Calculated properties

Formula & Symmetry & System & Functional & Remark & Result \\
\hline
monoclinic YLuNb$_{2}$O$_{8}$ & Cm, #8 & - & MACE-MPA-0 (machine-learned potential) & without LO-TO splitting & top optical phonon 836 cm-1 \\
cubic ZrNiCuAl & F$\bar{4}$3m, #216 & - & PBEsol & - & phonon-limited resistivity at 300 K 38.8 μΩ cm \\
L21 Ni$_{2}$CuSb & - & - & HSE06 & - & volume 13.0 Å³/atom \\
monoclinic Sr$_{2}$Mg$_{2}$Ag$_{2}$Si$_{3}$Ge & C2, #5 & - & PBEsol & - & bulk modulus 66 GPa \\
orthorhombic ordered SrSe$_{0.8}$Te$_{0.2}$ & Immm, #71 & +1.2% [001] uniaxial strain & PBEsol & - & static permittivity 12.0 \\
triclinic Sr$_{2}$TlInBr$_{5}$Cl & P1, #1 & - & LDA & doubtful: it includes the strain energy of another functional's geometry & energy of mixing from Sr2TlInBr6 and Sr2TlInCl6 in the R3 structure 0.518 meV/atom \\
tetragonal TaNb$_{2}$C$_{2}$ & P4/mbm, #127 & - & AM05 & - & energy of formation -0.26 eV/atom \\
Ag2MgZnAs2 & P-4m2 & - & r2SCAN & - & volume 20.1 Å³/atom \\
rhombohedral SrCaMgN$_{6}$C$_{6}$O$_{6}$ & R3, #146 & - & PBEsol & - & hole mass (harmonic mean over directions) 2.646 m_e; shear modulus (Hill average) 36.41 GPa; Young's modulus (Hill average) 93.27 GPa; highest zone-centre vibration of the computed cell 1554 cm⁻¹; energy of mixing from Ca2MgN6C6O6 and Sr2MgN6C6O6 in the R-3 structure 1.911 meV/atom; Poisson's ratio (Hill average) 0.281 \\
trigonal Ti$_{2}$CN$_{4}$ & P$\bar{3}$m1, #164 & - & MACE-MPA-0 (machine-learned potential) & - & elastic constant C11 115.3 GPa; elastic constant C12 216.7 GPa; elastic constant C13 136.4 GPa; elastic constant C33 284.2 GPa; elastic constant C44 4.98 GPa \\
monoclinic copper aluminum disulfide & C2, #5 & - & PET-OMAD-S (machine-learned potential) & - & energy of formation -0.68 eV/atom \\
hexagonal Ti$_{2}$VAlC$_{2}$ & P6$_{3}$mc, #186 & - & r2SCAN+SOC & - & density of states within about 0.4 eV of the Fermi level 0.387 states/eV per atom \\